{"formula": "Mg5In2Ga", "sg": "I4/mmm", "xc": "r2SCAN meta-GGA", "formation energy [eV per atom]": -0.09}
{"formula": "Cu₃MnO₄", "sg": "Fmmm, no. 69", "xc": "WC", "remark": "doubtful: it includes the strain energy of another functional's geometry", "formation energy [eV per atom]": -0.87}
{"formula": "NiSrH₆", "sg": "R3̄m, no. 166", "xc": "MACE-MPA-0+D3(BJ) (machine-learned potential)", "formation energy [eV per atom]": -0.34}
{"formula": "Ga₆Cu₂As₃PTe₄", "sg": "Fmm2, no. 42", "xc": "DFT (PBEsol)", "formation energy [eV per atom]": -0.26}
{"formula": "stannite-type SnHgCu₂Se₄", "xc": "r2SCAN meta-GGA", "formation energy [eV per atom]": -0.33}
{"formula": "SnCdK₂S₄", "sg": "C2, no. 5", "xc": "r2SCAN+D3(BJ)", "formation energy [eV per atom]": -1.10}
{"formula": "CdZn₃Pt₂Pd₆", "sg": "I4mm, no. 107", "xc": "r2SCAN meta-GGA", "formation energy [eV per atom]": -0.39}
{"formula": "chalcopyrite ZnSiAs2", "sg": "I-42d", "expt.": "formation enthalpy -92.9 kJ/mol", "xc": "r2SCAN meta-GGA", "formation energy [eV per atom]": -0.28}
{"formula": "Nb4MoSSe9", "sg": "R3m", "xc": "r2SCAN+D3(BJ)", "remark": "doubtful", "formation energy [eV per atom]": -0.97}
{"formula": "AlCo₂Ru", "sg": "Fm3̄m, no. 225", "xc": "HSE06 hybrid DFT", "remark": "doubtful: it includes the strain energy of another functional's geometry", "formation energy [eV per atom]": -0.40}
{"formula": "Ni8In", "sg": "I4/mmm", "xc": "DFT-LDA", "remark": "doubtful: it includes the strain energy of another functional's geometry", "formation energy [eV per atom]": 0.04}
{"formula": "Sn₂Hg₂Ag₄Se₃S₅", "sg": "P1, no. 1", "xc": "SCAN", "remark": "doubtful: it includes the strain energy of another functional's geometry", "formation energy [eV per atom]": -0.26}